Task: estimate the DFT-r2SCAN result for Zr₄ZnSb [No. 124].
Answer: average Zr Bader charge 0.73 e, average Zn Bader charge -1.51 e and average Sb Bader charge -1.41 e